formula, case, theory, remark, isotropic ²⁹Si hyperfine coupling a [MHz], axial ²⁹Si hyperfine coupling b (A∥ = a + 2b) [MHz]
Si, "nearest-neighbor N_Si–B_Si pair, charge -1, spin 1/2, about C3v symmetry, nucleus: Si with 4 Si at 2.36 Å, 5.59 Å from the atom with the most spin, mean of 3 alike", hybrid DFT (HSE06), sensitive to the k-mesh; the isotropic part lacks core polarization, -29.1, -1.56